α-GeSe (Pnma) was studied in optB86b-vdW, where its calculated smallest direct bandgap minus fundamental bandgap of an isolated layer equals 0.01 eV, its monolayer ionization potential equals 4.61 eV, its vacuum-level shift from one side of a freestanding layer to the other equals 0.00 eV, its calculated bandgap difference ΔE_g (isolated layer minus bulk crystal) equals 0.49 eV and its total magnetic moment per area of an isolated single layer equals 0 μB per nm².

Within DFT (r2SCAN), In3Al2N5 (P21) is found to have a volume per atom of 13.2 Å³/atom.

Within SCAN, K₄CaRhNb₄O₁₅ (P4/m, no. 83) is found to have a volume per atom of 12.5 Å³/atom.

Within DFT-PBEsol, WNiP (P-62m) is found to have a calculated E_gap of 0.00 eV.

Within r2SCAN+rVV10, Bi₂IrSe₅ (P1̄, no. 2) is found to have a volume per atom of 27.2 Å³/atom.

FeTiO3 (P-1) was studied in r2SCAN+U, where its shear modulus G equals 67 GPa and its Young's modulus (Y) equals 178 GPa.

Within r2SCAN+rVV10, In₅BiSe (P321, no. 150) is found to have a calculated E_gap of 0.00 eV.

Within hybrid DFT (HSE06), CsAgI₂ (Cmcm, no. 63) is found to have a calculated E_gap of 3.22 eV.

The (111) facet of Ba₂AuSb (Fm3̄m, no. 225) was studied in r2SCAN+rVV10, where its surface energy per unit area equals 0.58 J/m2.

K2Co(SeO4)2·2H2O (P-1) was studied in r2SCAN+U, where its bulk modulus B equals 34 GPa.

Within r2SCANh, Sr₉Ga₂₀O₃₄Cl₁₀ (P3̄, no. 147) is found to have a calculated E_gap of 4.05 eV.

Within DFT (r2SCAN), AuGaSiF6 (R3m) is found to have a magnetic moment of 0.00 μ_B/atom.

Cu₃FeGaRh₃O₉ (P3m1, no. 156) was studied in r2SCAN+U, where its E(trial's own order) − E(lowest order found, collinear or not) equals 0.0 meV per magnetic atom, its energy gain of noncollinear order at fixed geometry equals 1.3 meV per magnetic atom, its energy lowering from the most stable collinear to a non-collinear spin structure equals 0.0 meV per magnetic atom and its energy gain of the most stable spin configuration, collinear or otherwise, over ferromagnetic alignment equals 13 meV per magnetic atom.

Within DFT (r2SCAN), FeBe₂B₂ (C2/m, no. 12) is found to have a density of 3.88 g/cm^3, a cohesion energy of 4.90 eV/atom and a D(E_F) of 0.231 per eV per atom.

Ni4AgZn4Al (P4/mmm) was studied in r2SCAN+rVV10, where its shear modulus G equals 44 GPa and its Young's modulus (Y) equals 121 GPa.

Within r2SCAN+rVV10, AlCrO4F (C2/c) is found to have a magnetic moment of 0.00 μ_B/atom.